Computed values

Randomly placed interstitial O atoms in TiSi2 [Cmcm] (6.1 per 100 lattice sites, begun on the site that a later DFT search found) was studied in r2SCAN on PBEsol geometries, where its N(EF) equals 0.30 states/(eV atom).

Within optB88-vdW//rev-vdW-DF2, CCHCHCHCO* → CCHCHCHC* + O* on Pt(111) (remark: the same calculation in rev-vdW-DF2 missed its lab check) is found to have a transition-state energy relative to the adsorbed reactant of 2.20 eV.

Within B3LYP-D4/C-PCM, the second intermediate in the aqueous cleavage of the Si-N bond of Si(OSi(OH)3)(OH)2-NHSiH3 (a cluster model of nitride with silica on it) by OH⁻ with N(CH3)4⁺ (3 further explicit waters, etchant at 1 mol/L, its parts already together, associative path; at this point: adduct) is found to have an internuclear distance of the scissile Si–N bond to the leaving group of 2.056 Å.

A hafnium dopant on an aluminum site in ordered AlSb0.125As0.875 [#216] (ordered alloy, 16e site, 4 As neighbours at a mean 2.48 Å, pure elements as reservoirs) was studied in r2SCAN with HSE06 band edges (remark: not checked against measurements), where its formation energy ΔEf with the Fermi level at the center of the bandgap equals 0.66 eV and its thermodynamically stable charge state at EF = E_VBM + Eg/2 equals 1 e.

SrZrO3 perovskite (2 Nb_Zr + 1 Sr vacancy per 8 f.u.) (minimum-energy configuration among those sampled, fully optimized, P1 symmetry, a ≤ b ≤ c in pseudocubic notation) was studied in DFT-PBEsol (remark: not checked against measurements), where its unit cell parameter a equals 4.048 Å, its length of lattice vector b equals 4.055 Å, its c-axis lattice constant equals 4.069 Å, its Vf.u. equals 66.79 Å3, its mean metal–anion–metal bridging angle between octahedra equals 158.7 ° and its maximum deviation of the cell angles from 90° equals 0.3 °.

Within r2SCAN ΔSCF on r2SCAN+rVV10 geometries, a surface Ga atom (bonded to 3 O, and to N of the adsorbate; level with the adsorbate-free surface's top heavy atom) beside reacted SiH3(NiPr2) (split into C6H16NSi (on Ga and O) and H (on Ga)) on bare (010) β-Ga2O3 (adsorbate coverage of 0.73 per nm²) (remark: its lab check passed, but had no case like this; the surface is metastable, as it has a lower form; other products may be lower) is found to have a gallium 2p3/2 core-electron binding energy shift (ΔCEBE) from the same level in the substrate of 0.57 eV, an initial-state term of ΔEB(Ga 2p3/2) relative to the substrate line of 0.80 eV and a final-state contribution to the Ga 2p3/2 core-level shift relative to the substrate peak of -0.23 eV.

A Ga atom (bonded to 5 O; 3.93 Å from the defect) at an O vacancy holding one H (charge -1; as H on metal; the missing O was bonded to 2 In and 1 Ga; nearest metals Zn at 1.6 Å, Ga at 1.7 Å, In at 2.3 Å, In at 2.5 Å and In at 3.7 Å) in amorphous 1:2:1 indium-gallium-zinc oxide was studied in DFT-r2SCAN (remark: such values missed their lab check; a learned potential made the glass; metals trap two of the electrons, and in HSE06 such forms are almost never as stable as charge +1; the sign means little, as η is near 1), where its nuclear quadrupole coupling constant C_Q of ⁷¹Ga equals 17.8 MHz and its electric-field-gradient (EFG) asymmetry η equals 0.92.

The reaction Al(CH3)3(g) + H* → Al(CH3)2* + CH4(g) (exchange with a surface group; the two bonds swap partners) at a surface Si atom on 2×1 reconstructed (001) surface of 3C-SiC covered with H (surface cell area 1.52 nm²) was studied in rev-vdW-DF2//r2SCAN+rVV10 (remark: not checked against measurements), where its reactant adsorption energy (negative if bound) equals -0.45 eV, its reaction energy ΔE, separated reactants → separated products equals -0.57 eV, its ΔE_rxn from the separated reactants to the adsorbed products, prior to desorption equals -0.72 eV and its energy of desorption of the gaseous product equals 0.16 eV.

A pair made of a fluorine dopant on an oxygen site and a germanium monovacancy in α-quartz germanium(IV) oxide [#152] (q = -1) was studied in DFT-r2SCAN, where its Q_O (Bader, single atom at r = 4.7 Å from the defect centre) equals -1.27 e, its Q_O (Bader, single atom at r = 4.8 Å from the defect centre) equals -1.26 e and its Q_O (Bader, single atom at r = 6.1 Å from the defect centre) equals -1.25 e.

Within DFT-r2SCAN, tin at the coincidence-lattice interface between the (111) face of Cu and the (110) face of W (one solute per 1.11 nm² of interface, lattice-matched at 10:8 surface cells with a 5.3° twist, mismatch strain of -0.3% and -2.3% taken up by W) (remark: not checked against measurements; an idealized interface, with no sites tried inside the W; the conductor would break within itself first) is found to have a free-surface segregation energy of a solute from a substitutional site in bulk Cu to the Cu fracture surface (negative if bound) of -1.52 eV.

Within RPBE//r2SCAN+rVV10, the reaction H2O(g) → O(surface) + H2(g) on initially bare RuAl(110), after adsorbing 12.0 O per nm² (1.00 nm² cell) (remark: r2SCAN+rVV10 missed its lab check; a rebuilt layer, which a real surface needn't reach; r2SCAN+rVV10's magnetism here may be an artefact) is found to have an average reaction energy from zero to this coverage of -0.75 eV.

interstitial H near the interface of HfO2/SiO2 on Si0.75Ge0.25(001) strained to Si (0.6 Å into the Si0.75Ge0.25 from interface 1, the upper (001) face of Si0.75Ge0.25 against SiO2, bonded to 2 Si at charge +1, bonded to 1 Si at charge -1) was studied in HISS (remark: one site in one model; a metastable level in HSE06; its rebonding leaves an atom further out short of a bond; the same calculation in HSE06 missed its lab check), where its Et − Ev (0/-1), Si0.75Ge0.25 equals 0.55 eV.